PBE+D3(BJ) run on CuC2N2S2 (P-1, #2), -1% (010) biaxial strain finished: longest C–neighbour distance in the first coordination sphere = 1.182 Å, (010) out-of-plane strain = 0.380 %